Calculated properties

Compound; Symmetry; Case; Theory; Remark; Result
c-BN; -; -2.4% uniaxial strain along [110]; r²SCAN; -; "E_strained − E_unstrained 10.39 meV atom⁻¹; σ (uniaxial, tension positive) -24.13 GPa"
SnSi3C4; P3m1, No. 156; +3% biaxial strain in the (0001) plane, other dimensions held; vdW-DF-cx; -; "E_strained − E_unstrained 31.47 meV atom⁻¹; average in-plane stress (σ_xx + σ_yy)/2 (tensile > 0) 13.02 GPa"
Ca2H3PO6; P-62m; +2.4% uniaxial strain along [0001]; r²SCAN; -; "E_strained − E_unstrained 1.920 meV atom⁻¹; σ (uniaxial, tension positive) 2.431 GPa"
Ga8As5Sb3; Cm, No. 8; +1% uniaxial strain along [001]; PET-OMAD-S (machine-learned potential); -; "E_strained − E_unstrained 0.648 meV atom⁻¹; σ (uniaxial, tension positive) 0.842 GPa"
MgHgS2; R3m, No. 160; -2.4% uniaxial strain along [11-20], other dimensions held; PBE+D3; -; "E_strained − E_unstrained 3.755 meV atom⁻¹; σ (uniaxial, tension positive) -2.081 GPa"
SiGe15; P3m1, No. 156; +2% biaxial strain in the (0001) plane, other dimensions held; SevenNet-l3i5 (machine-learned potential); -; "E_strained − E_unstrained 7.833 meV atom⁻¹; average in-plane stress (σ_xx + σ_yy)/2 (tensile > 0) 2.514 GPa"
In5GaP2Sb4; Cm, No. 8; +2% biaxial strain in the (001) plane; PBE; -; "E_strained − E_unstrained 6.707 meV atom⁻¹; average in-plane stress (σ_xx + σ_yy)/2 (tensile > 0) 1.672 GPa"
Sn4S5Se3; Cm, No. 8; -3% uniaxial strain along [010]; PET-OMAD-S+D3(BJ) (machine-learned potential); -; "E_strained − E_unstrained 6.698 meV atom⁻¹; σ (uniaxial, tension positive) -3.344 GPa"
zeta phase FeZn13; -; +1% biaxial strain in the (001) plane; PBE; doubtful; E_strained − E_unstrained 1.043 meV atom⁻¹
BaCaTi2O6; P4/mmm; +5.4% shear strain between [110] and [001]; CHGNet 0.3.0 (machine-learned potential); -; "E_strained − E_unstrained 7.637 meV atom⁻¹; τ 3.804 GPa"
NbWMo2; Cmm2, No. 35; +3% uniaxial strain along [100]; PET-OMat-S (machine-learned potential); -; "E_strained − E_unstrained 13.90 meV atom⁻¹; σ (uniaxial, tension positive) 8.906 GPa"
GeSi7; Pm; +1.2% uniaxial strain along [001]; r²SCAN; -; "E_strained − E_unstrained 1.603 meV atom⁻¹; σ (uniaxial, tension positive) 2.127 GPa"
Si2GeO6; C2; +1.5% uniaxial strain along [100], other dimensions held; PET-OMAD-S (machine-learned potential); -; "E_strained − E_unstrained 0.612 meV atom⁻¹; σ (uniaxial, tension positive) 0.995 GPa"
Ti2CuAl; P4/mmm; -1% biaxial strain in the (001) plane; EAM (force field); -; "E_strained − E_unstrained 0.459 meV atom⁻¹; average in-plane stress (σ_xx + σ_yy)/2 (tensile > 0) -0.468 GPa"
GeC; -; 2D sheet, -0.8% uniaxial strain along a shortest lattice vector; PBEsol; -; "E_strained − E_unstrained 1.446 meV atom⁻¹; in-plane uniaxial stress (+ tensile, − compressive) -1.173 N/m"
BaSrHf2O6; P4/mmm; +0.8% biaxial strain in the (001) plane; PBE; -; "E_strained − E_unstrained 1.888 meV atom⁻¹; average in-plane stress (σ_xx + σ_yy)/2 (tensile > 0) 2.825 GPa"
Si3GeSn2; Cm, No. 8; -1.5% uniaxial strain along [001]; MACE-MPA-0 (machine-learned potential); -; "E_strained − E_unstrained 1.316 meV atom⁻¹; σ (uniaxial, tension positive) -1.105 GPa"
SnPbO2; Cmc21; +3% biaxial strain in the (001) plane; vdW-DF-C09; -; "E_strained − E_unstrained 10.67 meV atom⁻¹; average in-plane stress (σ_xx + σ_yy)/2 (tensile > 0) 3.028 GPa"
Ge2Bi2SeTe4; Cm, No. 8; +3% biaxial strain in the (001) plane, other dimensions held; PBEsol; -; "E_strained − E_unstrained 13.87 meV atom⁻¹; average in-plane stress (σ_xx + σ_yy)/2 (tensile > 0) 2.367 GPa"
defect chalcopyrite CdAl2S4; I-4, No. 82; +2.4% biaxial strain in the (110) plane; PBEsol; -; "E_strained − E_unstrained 6.155 meV atom⁻¹; average in-plane stress (σ_xx + σ_yy)/2 (tensile > 0) 1.939 GPa"
ZnSn2GeO4; Cm, No. 8; -2.4% biaxial strain in the (100) plane; PBE; -; "E_strained − E_unstrained 8.804 meV atom⁻¹; average in-plane stress (σ_xx + σ_yy)/2 (tensile > 0) -3.446 GPa"
SnSiGe2; Cm, No. 8; -3% biaxial strain in the (100) plane; GFN1-xTB (tight binding); -; "E_strained − E_unstrained 16.51 meV atom⁻¹; average in-plane stress (σ_xx + σ_yy)/2 (tensile > 0) -3.243 GPa"
CdZn3O4; Amm2, No. 38; +1% biaxial strain in the (001) plane; PET-OMAD-S (machine-learned potential); -; "E_strained − E_unstrained 0.651 meV atom⁻¹; average in-plane stress (σ_xx + σ_yy)/2 (tensile > 0) 0.806 GPa"
TiVSe2Te2; -; 2D sheet, -1% biaxial strain in its plane; PET-OMat-S (machine-learned potential); -; "E_strained − E_unstrained 1.441 meV atom⁻¹; mean in-plane 2D stress (positive = tensile) -0.641 N/m"
Sn2PI; Pmc21, No. 26; -2.25% biaxial strain in the (100) plane; LDA; doubtful: it includes the strain energy of another functional's geometry; E_strained − E_unstrained -6.098 meV atom⁻¹
HfTa4C5; C2/m, No. 12; -0.8% uniaxial strain along [010]; PET-MAD-S 1.6 (machine-learned potential); -; "E_strained − E_unstrained 0.748 meV atom⁻¹; σ (uniaxial, tension positive) -2.495 GPa"
cubic WO3; -; +0.8% uniaxial strain along [001]; WC; -; "E_strained − E_unstrained 1.810 meV atom⁻¹; σ (uniaxial, tension positive) 5.106 GPa"
Mg2SO; P4/mmm, No. 123; +0.5% biaxial strain in the (001) plane; PET-MAD-S 1.6+D3(BJ) (machine-learned potential); -; "E_strained − E_unstrained 0.460 meV atom⁻¹; average in-plane stress (σ_xx + σ_yy)/2 (tensile > 0) 1.092 GPa"
TaNb2TiCo8; P3m1, No. 156; +1% uniaxial strain along [0001]; PET-OMat-S (machine-learned potential); -; "E_strained − E_unstrained 1.096 meV atom⁻¹; σ (uniaxial, tension positive) 2.728 GPa"
Sr2ZrRuO6; C2/m, No. 12; -1.6% uniaxial strain along [001]; SevenNet-0 (machine-learned potential); -; "E_strained − E_unstrained 1.862 meV atom⁻¹; σ (uniaxial, tension positive) -2.715 GPa"
Sn4SeTe3; P4/mmm, No. 123; -1.5% biaxial strain in the (001) plane; PBE; doubtful; E_strained − E_unstrained 5.826 meV atom⁻¹
In3GaP4; P3m1; +2% uniaxial strain along [1-100]; r²SCAN; -; "E_strained − E_unstrained 3.042 meV atom⁻¹; σ (uniaxial, tension positive) 2.012 GPa"